Computed values

An O atom (bonded to 2 Ga; to 1 In and 2 Ga without the defect; 2.68 Å from the defect) at an O vacancy holding one H (charge -1; as H on metal; the missing O was bonded to 2 In, 1 Ga and 1 Zn; nearest metals Zn at 1.6 Å, Ga at 2.2 Å, In at 2.4 Å, Ga at 3.1 Å and In at 3.3 Å) in amorphous InGaZnO₄ was studied in HSE06 on r2SCAN geometries (remark: such values missed their lab check; a learned potential made the glass; metals trap two of the electrons, and in HSE06 such forms are almost never as stable as charge +1; the sign means little, as η is near 1), where its ¹⁷O quadrupole coupling C_Q (eQV_zz/h) equals -4.93 MHz.